compound & space group & case & theory & remark & result \\
\hline
bismuth telluride iodide (BiTeI) & #186 & 2D sheet, 1L & PBE+D3(BJ) & doubtful & VBM depth below vacuum 5.5 eV \\
SnGe$_{2}$SeTe$_{2}$ & #156 & (11$\bar{2}$0) face, 4.2 Å slab & PBEsol & - & mean nearest-neighbor separation 2.684 Å; distance between the top and bottom atomic planes of the slab 2.268 Å; min. internuclear distance 2.541 Å \\